Formula; System; Theory; Remark; Result
Mn at the Σ3(111)[1-10] coherent twin boundary in fcc Rh; solute in place of Rh, solute density per area 1.33 nm⁻²; LDA + Landauer transport; "the same calculation in r2SCAN missed its lab check on pure metals' clean boundaries; what a magnetic solute adds depends strongly on the functional; may not be converged"; "spin-up resistance-area product 0.180 fΩ m²; spin-down resistance-area product 0.282 fΩ m²"
β-Si3N4(0001) with 6.0 NH2 and 6.0 NH per nm²; reaction N-H* + SiH2(NEt2)2 → N-SiH2(NEt2)* + HNEt2 (first ligand exchange), 1.50 nm² cell; rev-vdW-DF2//r2SCAN+rVV10; r2SCAN+rVV10 missed its lab check on barriers; "activation barrier from the adsorbed state 1.15 eV; transition-state energy relative to the separated reactants 0.58 eV; backward barrier from the adsorbed products 1.28 eV; max(Ej − Ei) over all states i and later states j of the reaction path, including the desorbed state 1.15 eV"
surface reaction CH4(a) → CH3(a) + H(a) on Mo(110) at a pre-existing CH3 coverage of 7.1 nm⁻²; surface cell area 1.12 nm²; rev-vdW-DF2; the layer rearranges into a higher form than its reference, and a lower one may exist; "C-H bond length in the transition state (breaking bond) 1.50 Å; absolute value of the transition-state imaginary frequency, frozen slab 1044 cm⁻¹; q_Bader(ads) at the TS -0.40 e; ZPE(TS) − ZPE(reactant state) -0.12 eV"
cyclo[C(CH2CH3)(SiI3)CHCHCHCH]* → cyclo[C(CH2CH3)(SiI2)CHCHCHCH]* + I* on Ni-terminated δ-Ni2Si(100) (axes b < a < c); -; RPBE//rev-vdW-DF2; -; "Ea from the adsorbed reactant 0.73 eV; saddle-point energy with respect to the gaseous reactant 0.36 eV"
amorphous In-Ga-Zn oxide (In:Ga:Zn = 4:2:3); "O atom (neighbours In at 2.18 Å (which has 5 O), In at 2.20 Å (6 O), In at 2.28 Å (4 O), In at 2.30 Å (6 O); 5.05 Å from the defect) at an O vacancy (charge +1; the missing O was bonded to 2 In and 2 Zn; nearest metals In at 2.0 Å, Zn at 2.2 Å, Zn at 2.6 Å, In at 3.2 Å and In at 3.5 Å)"; DFT (r2SCAN); "a learned potential made the glass; it may ionize in a larger cell; this form is never the stable one in HSE06"; "l = 0 component of the spin population in the atom's PAW augmentation sphere 0.009 electrons; p contribution to the atom's net spin in its projector augmented-wave (PAW) sphere 0.037 electrons"
aqueous reaction H3PO4 + In(OH)2(NHIn(OH)2(H2O))(H2O) → P(O)(OH)2(OIn(OH)2(H2O)) + In(OH)2(NH2)(H2O); un-ionized molecules at 1 M in pure water, without explicit solvation; ωB97M-V/C-PCM//B3LYP-D4; checked against only a few measurements; Gibbs free energy of reaction at 25 °C -37.2 kJ/mol
Si(100)-(2×1), with one F on each dimer atom; "etch step (*O)2(*SiF)SiF + HF(g) → (*O)2SiF2 + *SiHF (HF breaking the Si-Si dimer bond; O inserted in two of its back bonds), 1.18 nm² cell"; transition-state theory on r2SCAN+rVV10; this method missed its lab check on barriers; "common logarithm of the rate in s⁻¹ per empty site for crossing the barrier from the gas at 1 Torr and 25 °C -16.9; common logarithm of the rate in s⁻¹ per empty site for crossing the barrier from the gas at 1 Torr and 250 °C -8.4; common logarithm of the rate in s⁻¹ per empty site for crossing the barrier from the gas at 1 Torr and 600 °C -3.8; log10(k/s⁻¹) for barrier crossing from the adsorbed state at 25 °C -12.4; log10(k/s⁻¹) for barrier crossing from the adsorbed state at 250 °C -1.8; log10(k/s⁻¹) for barrier crossing from the adsorbed state at 600 °C 3.9"
amorphous InGaZnO4 quenched at 270 K/ps; "Zn atom (neighbours O at 1.97, 1.98, 2.07 and 2.10 Å; nearest metal Ga at 2.83 Å; 4.38 Å from the defect) at an O vacancy (charge +1; the missing O was bonded to 1 In, 1 Ga and 2 Zn; nearest metals Ga at 1.6 Å, Zn at 2.1 Å, In at 2.3 Å, Zn at 2.7 Å and Ga at 3.4 Å)"; LAK on r2SCAN geometries; "not checked against measurements; a learned potential made the glass; the structure isn't a minimum in HSE06; the isotropic part lacks core polarization; this form is never the stable one in HSE06"; "a_iso(⁶⁷Zn) 9.1 MHz; smallest-magnitude ⁶⁷Zn A-tensor principal component 8.8 MHz; ⁶⁷Zn hyperfine principal value (intermediate in magnitude) 9.2 MHz; zinc-67 principal hyperfine parameter A of largest magnitude 9.4 MHz"
regular zinc-oxygen bond near the interface of amorphous HfO2 on amorphous InGaZnO4; 0.4 Å into the amorphous HfO2 from interface 1, total charge 0, reaction: Zn-O + H2 → Zn-H + H-O; r2SCAN+rVV10 + transition-state theory with a kT/h prefactor; "one path at one site in one model; the products have a lower arrangement; not checked against measurements"; "log10 of the ZPE-corrected reverse rate constant in s⁻¹ at 125 °C 10.1; log10 of the ZPE-corrected reverse rate constant in s⁻¹ at 400 °C 11.5"
gas-phase dissociation TeMe(NHMe)⁺ → TeMe + NHMe⁺ (rearranged); -; ωB97M-V//ωB97X-D3(BJ); not checked against measurements; dissociation energy at 0 K 0.48 eV
amorphous SiO2 with 4.1 OH/nm²; "tricarbonyl(trimethylenemethane)ruthenium adsorbed on a full inhibitor layer of butylphosphonic acid (bound by BuPO3H2 + OH* → PC4H10O3* + H2O; 3.4 per nm²), less one molecule per cell,, 1.45 nm² supercell"; transition-state theory on r2SCAN+rVV10; "not checked against measurements; one patch of a glass that a learned potential made; the slab has a lower form; with estimated vibrations"; "Arrhenius activation energy for molecular desorption (250 °C) 0.59 eV; log10(A_des / s⁻¹) for molecular desorption at 250 °C 17.6; log10 of the molecular desorption rate constant in s⁻¹ at 150 °C 10.5; log10 of the molecular desorption rate constant in s⁻¹ at 250 °C 11.9; log10 of the molecular desorption rate constant in s⁻¹ at 350 °C 12.8"
gas-phase dissociation Si(NEt2)(OMe)2 → Si(OMe)2 + NEt2; -; B2GP-PLYP-D3(BJ)//ωB97X-D3(BJ); not checked against measurements; bond cleavage energy at 0 K 1.94 eV